Computed values

Within MACE-MPA-0 (machine-learned potential), CdNaRbO2 (space group C2/m) is found to have a lowest q = 0 optical phonon frequency ν_opt (minus sign if imaginary) of 36.18 cm⁻¹.
zinc-blende MgSe (under biaxial strain of +2.4% in the (111) plane, other dimensions fixed) was studied in DFT (r2SCAN) (remark: without LO-TO splitting), where its highest-frequency Γ mode without LO–TO splitting equals 256 cm⁻¹.
Within DFT (PBEsol), MgCsRbBrCl3 (space group I4mm) is found to have an effective mass of electrons of 0.38 m_0.
Within PET-OMat-S (machine-learned potential), NiTiSi2 (space group P4/nmm) is found to have a C44 of 115.6 GPa, a Hill-averaged Poisson ratio of 0.221, a longitudinal sound velocity v_l (polycrystalline) of 7.182 km s⁻¹, an isotropic aggregate V_S of 4.301 km s⁻¹ and a Debye temperature from elastic constants of 597.1 K.
Within hybrid DFT (HSE06), NaF3 (space group R-3m) is found to have a ΔE_f of -1.21 eV per atom.
Within PET-MAD-S 1.6 (machine-learned potential), Ga2Hf4CN (space group P-3m1) (remark: without LO-TO splitting) is found to have a highest-frequency Γ mode without LO–TO splitting of 590 cm⁻¹.
LiO8 (space group Cm) (pressure: 6 GPa) was studied in DFT (LDA), where its electronic density of states near the Fermi level (within about 0.2 eV) equals 0.222 states/eV per atom.
rock-salt BaO (space group Fm-3m) (+0.5% isotropic strain within the (001) plane) was studied in rigid-ion Morse (force field), where its mean atomic volume equals 21.0 Å3/atom.